Computed values

formula & system & functional & remark & segregation energy relative to a substitutional site in bulk W (negative = favorable segregation) [eV] \\
\hline
titanium at the Σ9 (221)[1-10] symmetric tilt grain boundary in bcc tungsten & substituting on the most open W site, one solute atom per 0.90 nm² & r²SCAN & this method missed its lab check & -0.17 \\